First-principles data

We ran PBEsol+D3 on Sn3GeS7Se (P3m1) (remark: doubtful: it includes the strain energy of another functional's geometry) and found that its mixing energy relative to Sn4S7Se and Ge4S7Se in the P3m1 structure is 25.48 meV/atom.